Calculated properties

orthorhombic tantalum tungsten sulfide TaW3S8 (space group Pmm2, #25) | GFN1-xTB (tight binding) | near-Fermi-level density of states (DOS, window half-width ≈ 0.4 eV): 0.348 states/eV per atom | isotropic shear modulus μ (Hill approximation): 33.03 GPa | VRH-averaged elastic modulus E: 84.43 GPa | Poisson's ratio (Voigt–Reuss–Hill average): 0.278
cubic perovskite BaRuO3 (space group Pm-3m, #221) | PBE | near-Fermi-level density of states (DOS, window half-width ≈ 0.4 eV): 0.576 states/eV per atom | spin polarization around the Fermi energy: -1.63 % | maximum atom-resolved spin moment: 1.109 μB
cubic ruthenium aluminum oxide Ru2AlO4 (space group Fd-3m, #227) | PBEsol (remark: doubtful) | near-Fermi-level density of states (DOS, window half-width ≈ 0.4 eV): 0.538 states/eV per atom | spin polarization around the Fermi energy: -30.74 %
monoclinic ordered Zr0.25Ti1.75N (space group Cm, #8), +2% biaxial strain parallel to (001) | PBEsol | near-Fermi-level density of states (DOS, window half-width ≈ 0.4 eV): 0.541 states/eV per atom | E(ε) − E(0): 10.12 meV atom⁻¹ | mean in-plane stress (negative in compression): 6.685 GPa